Calculated properties

| formula | symmetry | system | theory | remark | result |
|---|---|---|---|---|---|
| NbW2ReS8 | Pmm2 | -0.8% biaxial strain in the (010) plane | r2SCAN+D3(BJ) | - | N(E) within ~0.4 eV of E_F 0.341 states/eV per atom; elastic strain energy 2.204 meV per atom; mean in-plane stress σ_∥ (positive = tensile) -2.187 GPa |
| IrCo | #166 | - | DFT (PBE) | - | N(E) within ~0.4 eV of E_F 1.240 states/eV per atom; maximum local spin moment 1.605 μ_B |
| PbSi2Ge3 | #8 | - | PBE+rVV10L | - | N(E) within ~0.4 eV of E_F 0.130 states/eV per atom |
| CuO | Fm-3m | - | DFT (PBEsol) | - | N(E) within ~0.4 eV of E_F 0.758 states/eV per atom |
| Pd5In3 | #55 | +0.5% equibiaxial strain in (010) | DFT (PBE) | - | N(E) within ~0.4 eV of E_F 0.348 states/eV per atom; elastic strain energy 0.568 meV per atom; mean in-plane stress σ_∥ (positive = tensile) 0.912 GPa |
| Ti2ZrN3 | #10 | - | PBE+SOC | - | N(E) within ~0.4 eV of E_F 0.420 states/eV per atom |
| TaNbW2O8 | Cmm2 | +1% biaxial strain in the (010) plane | DFT (PBEsol) | doubtful: the cells may differ in a second way, such as a distortion that only some of them made, so their differences needn't come from the stated change | N(E) within ~0.4 eV of E_F 0.361 states/eV per atom; elastic strain energy 12.55 meV per atom; mean in-plane stress σ_∥ (positive = tensile) 4.529 GPa |
| Ti2VCN2 | #12 | -1.5% equibiaxial strain in (100) | LAK | - | N(E) within ~0.4 eV of E_F 0.395 states/eV per atom |